Calculations on Ti2AlSi2 (Immm) with r²SCAN yield a formation energy of -0.6 eV/atom. Calculations on SrCaTeO5 (Cm) with MS1 (remark: doubtful: it includes the strain energy of another functional's geometry) yield a formation energy of -2.2 eV/atom. Calculations on BaPdF5 (Immm) with DFT-LDA (remark: doubtful: it includes the strain energy of another functional's geometry) yield a formation energy of -2.6 eV/atom. With MACE-MPA-0 (machine-learned potential), we obtain for Sc2GeO2 (I4/mmm) a formation energy of -2.5 eV/atom.